At the HSE06 level, Cs₃RbK₂BiAs (P3m1, No. 156) shows a computed smallest direct gap of 0.564 eV.

According to HSE06, In₂Ga₂Al₃As₇ (R3m, No. 160) (on the lattice of In2Ga2Al3P7) has a computed smallest direct gap of 1.519 eV and a median photon energy hν for optical transitions of 5.251 eV.

According to B3PW91, CsBe₄As₃ (P4/mmm, No. 123) (+1.5% uniaxial strain along [001]) has a computed smallest direct gap of 1.840 eV.

At the r²SCAN0 level, ordered SnW₀.₅Mo₀.₅S₄ (P3m1, No. 156) (-1.5% uniaxial strain along [1-100]) (remark: doubtful: the step to a band edge, which was taken from another method's bands, may not hold here) shows a computed smallest direct gap of 2.327 eV.

According to AK13, Fr₂KScCl₆ (Fm3̄m, No. 225) (on the lattice of Fr2KAlCl6) has a computed smallest direct gap of 4.899 eV.

According to LDA, InSbS2 (R3m) (-0.75% biaxial strain in the (0001) plane) has a computed smallest direct gap of 0.724 eV.

According to HSE12s, C2H12Ga2N2 (P21/c) (at 1.5 GPa) has a computed smallest direct gap of 6.030 eV.

At the r²SCAN+rVV10 level, ZnGeO₃ (R32, No. 155) (on the lattice of NiGeO3) shows a computed smallest direct gap of 2.780 eV.

At the PBE0 level, Sr₄GeSeBr₂ (P2/m, No. 10) (on the lattice of Sr4GeSeI2) shows a computed smallest direct gap of 1.040 eV and a median photon energy hν for optical transitions of 4.691 eV.

According to HSE06, KNiO6I (P312) (-1.2% uniaxial strain along [0001]) has a computed smallest direct gap of 3.258 eV, a median photon energy hν for optical transitions of 6.442 eV, a strain energy Es of 0.522 meV per atom and an axial stress under uniaxial loading (tensile positive) of -0.680 GPa.

According to PBEsol, ordered Ga₀.₅Al₀.₅P₀.₅As₀.₅ (Cm, No. 8) (on the lattice of InAlPAs) has a computed smallest direct gap of 0.797 eV.

According to HSE06+D3, C₇H₅P (Pc, No. 7) has a computed smallest direct gap of 4.172 eV.